rev-vdW-DF2 gives 1T-MnSe2 (space group P-3m1) a calculated bandgap energy of 0.00 eV. PBEsol predicts that Li2LaYCu4P4 (space group P-3m1) (1 + 1 superlattice) has a DOS within ~0.4 eV of EF of 0.103 states/eV per atom. r2SCAN gives Ta2NbMo3 (space group R-3m) an a-axis lattice constant of 5.244 Å, a lattice parameter c of 13.10 Å, a density of 11.85 g/cm^3, a nearest-neighbor distance averaged over all atoms of 2.780 Å and an average nearest-neighbor distance around Mo (CN = 6) of 2.634 Å. PET-OMAD-S (machine-learned potential) predicts that MgAl2Se2S2 (space group C2) (periodic 1/1 multilayer) has a volume of 23.2 Å³/atom. r2SCAN gives VCuAl (space group P4/nmm) an a-axis lattice constant of 3.068 Å, a lattice parameter c of 8.435 Å, a density of 5.918 g/cm^3, a nearest-neighbor distance averaged over all atoms of 2.508 Å and an average nearest-neighbor distance around Al (CN = 14) of 2.770 Å. PBEsol gives SnMoO4 (space group I4_1md) an E_form of -1.79 eV/atom. LDA predicts that In2BrCl (space group P4/mmm) (periodic 1/1 multilayer) has a volume of 30.8 Å³/atom. HSE06 gives Sr2VO3 (space group P-3m1) (remark: not the ground state) a volume of 14.2 Å³/atom.